Calculated properties

Calculations on hafnium-site calcium adjacent to a vacancy on the oxygen sublattice in monoclinic HfO2 (space group No. 14) (3-fold Hf-coordinated O site, mean distance 2.08 Å, total magnetic moment 0 μB for q = 0 and 1 μB for q = -1, metastable configuration for q = -1) with HSE06 (remark: such values missed their lab check) yield a relaxation energy in charge state 0, from the equilibrium geometry of charge state -1 of 1.34 eV, a S (q = 0, from the q = -1 geometry) of 43, an effective mode energy in charge state 0, one-dimensional 0/-1 configuration coordinate of 27 meV, a relaxation energy in charge state -1, from the equilibrium geometry of charge state 0 of 1.34 eV, a S (q = -1, from the q = 0 geometry) of 40 and an effective mode energy in charge state -1, one-dimensional 0/-1 configuration coordinate of 28 meV.